Computed values

Crystal  Symmetry  Theory  Result
C15H15FN2O3  P-1  r2SCAN+rVV10  electron DOS effective mass 6.8 m_e; Nc at 300 K 4.4e+20 cm⁻³; energy separation to the next conduction band 0.13 eV; effective mass of holes 8.6 m_e; effective hole mass for density of states calculations 7.3 m_e; effective density of states in the valence band at 300 K 5e+20 cm⁻³
rubidium potassium molybdenum selenide (RbKMoSe4)  P2_1/m  r2SCAN+rVV10  electron DOS effective mass 3.2 m_e; Nc at 300 K 1.4e+20 cm⁻³; energy separation to the next conduction band 0.07 eV; effective mass of holes 0.98 m_e; effective hole mass for density of states calculations 2.0 m_e; effective density of states in the valence band at 300 K 7.2e+19 cm⁻³
Sr2ZnTeO6  C2/m  r²SCAN  electron DOS effective mass 0.36 m_e; Nc at 300 K 5.5e+18 cm⁻³; energy separation to the next conduction band 3.98 eV; effective mass of holes 1.9 m_e; effective hole mass for density of states calculations 5.0 m_e; effective density of states in the valence band at 300 K 2.8e+20 cm⁻³
C26H32Cl2N4NiO2  P-1  r2SCAN+rVV10  electron DOS effective mass 6.8 m_e; Nc at 300 K 4.4e+20 cm⁻³; spacing of the two lowest conduction bands in the spin channel of the CBM 0.38 eV; separation between the spin-up and spin-down conduction band minima 0.85 eV; effective mass of holes 2.7 m_e; effective hole mass for density of states calculations 2.8 m_e
cesium rubidium uranium fluoride (CsRb2UF6)  R3  r2SCAN+U  electron DOS effective mass 0.39 m_e; Nc at 300 K 6.1e+18 cm⁻³; spacing of the two lowest conduction bands in the spin channel of the CBM 1.89 eV; separation between the spin-up and spin-down conduction band minima 0.06 eV; effective hole mass for density of states calculations 44 m_e; effective density of states in the valence band at 300 K 7.3e+21 cm⁻³
europium indium fluoride (EuInF6)  Fm-3m  r²SCAN  electron DOS effective mass 6.0 m_e; Nc at 300 K 3.7e+20 cm⁻³; spacing of the two lowest conduction bands in the spin channel of the CBM 4.41 eV; separation between the spin-up and spin-down conduction band minima 3.72 eV; effective mass of holes 15 m_e; effective hole mass for density of states calculations 15 m_e
cesium strontium calcium chloride (Cs3Sr2CaCl9)  P-3m1  r2SCAN+rVV10  electron DOS effective mass 0.41 m_e; Nc at 300 K 6.6e+18 cm⁻³; energy separation to the next conduction band 0.44 eV; effective mass of holes 2.8 m_e; effective hole mass for density of states calculations 9.6 m_e; effective density of states in the valence band at 300 K 7.5e+20 cm⁻³
lutetium tungsten oxide (LuWO4)  P2/c  r2SCAN+U  electron DOS effective mass 4.5 m_e; Nc at 300 K 2.4e+20 cm⁻³; spacing of the two lowest conduction bands in the spin channel of the CBM 0.47 eV; effective mass of holes 1.7 m_e; effective hole mass for density of states calculations 1.7 m_e; effective density of states in the valence band at 300 K 5.6e+19 cm⁻³
K3Al(PO4)2  C2/m  r²SCAN  electron DOS effective mass 0.50 m_e; Nc at 300 K 8.9e+18 cm⁻³; energy separation to the next conduction band 1.77 eV; effective mass of holes 2.2 m_e; effective hole mass for density of states calculations 4.4 m_e; effective density of states in the valence band at 300 K 2.3e+20 cm⁻³
potassium gold fluoride (KAu2F7)  C2/c  r²SCAN  electron DOS effective mass 12 m_e; Nc at 300 K 1e+21 cm⁻³; energy separation to the next conduction band 0.01 eV; effective mass of holes 9.6 m_e; effective hole mass for density of states calculations 12 m_e; effective density of states in the valence band at 300 K 1e+21 cm⁻³
LiCe2I6  P-1  r2SCAN+rVV10  electron DOS effective mass 14 m_e; Nc at 300 K 1.3e+21 cm⁻³; spacing of the two lowest conduction bands in the spin channel of the CBM 0.00 eV; separation between the spin-up and spin-down conduction band minima 0.33 eV; effective hole mass for density of states calculations 11 m_e; effective density of states in the valence band at 300 K 8.9e+20 cm⁻³
lithium tetracyanoborate  P-43m  r²SCAN  electron DOS effective mass 8.9 m_e; Nc at 300 K 6.7e+20 cm⁻³; energy separation to the next conduction band 0.00 eV; effective mass of holes 6.8 m_e; effective hole mass for density of states calculations 21 m_e; effective density of states in the valence band at 300 K 2.4e+21 cm⁻³
Li3CrO4  Pc  r2SCAN+U  electron DOS effective mass 6.6 m_e; Nc at 300 K 4.3e+20 cm⁻³; spacing of the two lowest conduction bands in the spin channel of the CBM 0.02 eV; separation between the spin-up and spin-down conduction band minima 0.90 eV; effective mass of holes 14 m_e; effective hole mass for density of states calculations 7.2 m_e
barium cerium gallium sulfide (Ba2CeGaS5)  Cmc2_1  r2SCAN+rVV10  electron DOS effective mass 0.82 m_e; Nc at 300 K 1.9e+19 cm⁻³; spacing of the two lowest conduction bands in the spin channel of the CBM 0.24 eV; effective hole mass for density of states calculations 22 m_e; effective density of states in the valence band at 300 K 2.5e+21 cm⁻³; separation of the two highest valence bands in the VBM spin channel 0.00 eV
Gd2Ta2O7Cl2  C2/m  r²SCAN  electron DOS effective mass 4.0 m_e; Nc at 300 K 2e+20 cm⁻³; spacing of the two lowest conduction bands in the spin channel of the CBM 0.22 eV; effective mass of holes 3.5 m_e; effective hole mass for density of states calculations 5.4 m_e; effective density of states in the valence band at 300 K 3.1e+20 cm⁻³
Rb2LaPmSe4  P2/m  r2SCAN+rVV10  electron DOS effective mass 0.94 m_e; Nc at 300 K 2.3e+19 cm⁻³; energy separation to the next conduction band 0.04 eV; effective mass of holes 0.92 m_e; effective hole mass for density of states calculations 1.6 m_e; effective density of states in the valence band at 300 K 5e+19 cm⁻³